Simulation summary

1. low-density non-crystalline InGaZnO4 (mass density 5.24 g/cm³), O atom (bonded to 2 In, 1 Ga and 1 Zn at 1.87 to 2.43 Å), defect-free quenched configuration #4: r2SCAN with semicore states (remark: such values missed their lab check; a learned potential made the glass) NQCC C_Q for ¹⁷O -2.40 MHz